The reaction Mo(NtBu)2(NMe2)2 → Mo(NtBu)2(NMe2)* + NMe2* (Mo(NtBu)2(NMe2)2 = bis(tert-butylimido)bis(dimethylamido)molybdenum) at a full inhibitor layer of aniline (bound by aniline → C6H6N* + ½ H2; 2.6 per nm²), less one molecule per cell, on bare Mo(110) (1.54 nm² cell) was studied in r2SCAN+rVV10 (remark: an unconfirmed saddle), where its shorter reacting Mo–N bond distance at the saddle point equals 2.30 Å, its d_long(Mo-N) of the reacting pairs at the TS equals 2.50 Å and its transition-state Mo–Mo separation at the reaction centre equals 3.30 Å.
Within r2SCAN+rVV10, the reaction [C2H2N3]* + Mo(CO)6 → [C2H2N3]Mo(CO)5* + CO at a full inhibitor layer of 1,2,4-triazole (bound by triazole + OH* → C2H2N3* + H2O; 3.4 per nm²) on OH-terminated amorphous SiO2 (4.1 OH nm⁻²) (1.45 nm² supercell) (remark: an unconfirmed saddle; one patch of a glass that a learned potential made; the slab has a lower form) is found to have a Mo–N distance between the reacting atoms in the transition state of 2.85 Å and a Mo–C distance between the reacting atoms in the transition state of 2.76 Å.
The reaction [C6H6N]* + MoO2Cl2 → Cl* + [C6H6N]MoO2Cl at a full inhibitor layer of aniline (bound by aniline + OH* → C6H6N* + H2O; 2.7 per nm²) on OH-terminated amorphous TiO2 (4.1 OH nm⁻²) (1.46 nm² supercell) was studied in r2SCAN+rVV10 (remark: an unconfirmed saddle; one patch of a glass that a learned potential made), where its Mo–N distance between the reacting atoms in the transition state equals 3.62 Å, its Cl–Ti distance between the reacting atoms in the transition state equals 3.12 Å, its Mo–Cl distance between the reacting atoms in the transition state equals 2.37 Å and its N–Ti distance between the reacting atoms in the transition state equals 1.93 Å.